DFT results

rev-vdW-DF2 predicts that an adlayer of SiH3 on Co/Si-terminated CoSi2(110) (1.21 nm² cell) has a work function (4.1 per nm²) of 4.49 eV, a mean Bader charge per adsorbate (4.1 per nm²) of -0.01 e, a work function (4.9 per nm²) of 4.45 eV, a mean Bader charge per adsorbate (4.9 per nm²) of -0.02 e, a work function (5.8 per nm²) of 4.73 eV and a mean Bader charge per adsorbate (5.8 per nm²) of 0.00 e.
r²SCAN on r²SCAN+rVV10 geometries gives a C atom (bonded to 3 H and Si; one of 3 alike) of intact adsorbed SiMe3Cl on Mo(110) slab with a p(2×1) array of O adatoms in threefold-coordinated hollows (½ monolayer) (adsorption density 0.89 nm⁻²) (remark: at best metastable, as a reacted form is lower) a Bader charge of C (ground state) of -0.77 e and a range of the initial-state C 1s shifts over the like atoms (highest less lowest) of 0.25 eV.
r²SCAN+rVV10 predicts that a surface O atom (bonded to Si, and to C of the adsorbate; 1.6 Å below the adsorbate-free surface's top heavy atom) beside reacted 3-hexyne (inserted into a surface Si-O bond) on dehydrated a-SiO2 (strained, exposed Si sites, 1.4 free OH nm⁻²) (adsorption density 0.69 nm⁻²) (remark: one small patch, and a learned potential made the glass; the surface is metastable, as it has a lower form; other products may be lower) has a bond length O-Si of 1.63 Å and a bond length O-C (to the adsorbate) of 1.39 Å.
optB88-vdW//rev-vdW-DF2 gives O/γ-TiAl(110) (Al-terminated) (periodic surface cell of 1.37 square nanometres) (remark: not checked against measurements; the surface itself rearranges; may be far too high, as forms that rebuild the surface were set aside) a mean formation energy per adsorbate (19.0 per nm², against O2(g)) of -4.81 eV.
ωB97M-V//r²SCAN+rVV10 predicts that the reaction Zr(acac)* + F* + Hacac(g) → Zr(acac)2* + HF(g) at a top Zr atom (originally bonded to 6 F) on β-ZrF4(100) surface (in-plane supercell area: 1.54 nm2) (remark: not checked against measurements; crowded by its periodic images) has a reaction energy of the ligand's uptake of -0.51 eV.
r²SCAN ΔSCF on r²SCAN+rVV10 geometries predicts that a Cl atom (bonded to Si, and to Hf of the surface) of intact adsorbed SiCl4 on a-HfO2 (6.7 OH/nm²) (adsorption density 0.84 nm⁻²) (remark: its lab check passed, but had no case like this; one small patch, and a learned potential made the glass; at best metastable, as a reacted form is lower) has a core-level Cl 2p3/2 binding energy (from the vacuum level of the adsorbate-free surface, calibrated to one measured line) of 203.11 eV.
r²SCAN-D4//ωB97X-D3(BJ) predicts that H-atom loss on electron ionization of gaseous WH2F (products: WHF⁺ + H + 2 e⁻) (remark: not checked against measurements) has a thermochemical threshold energy at 0 K of 11.35 eV.
HSE06 predicts that Fe on Ga's site in β-Ga2O3 (C2/m) (charge 0, spin 5/2, on the Ga site with 6 O at a mean 2.00 Å, about Cs symmetry, nucleus: O with 2 Ga at 1.83 to 1.95 Å and 1 Fe at 1.96 Å, 1.96 Å from the atom with the most spin, mean of 2 alike) has an isotropic ¹⁷O hyperfine coupling a of -13.3 MHz, an axial ¹⁷O hyperfine coupling b (A∥ = a + 2b) of -2.55 MHz, a quadrupole coupling eQVzz/h of ¹⁷O of 4.38 MHz, a field-gradient asymmetry η of 0.69, a net spin on the atom (in its Voronoi cell) of 0.136 electrons and a net s spin on the atom (in its PAW sphere) of 0.008 electrons.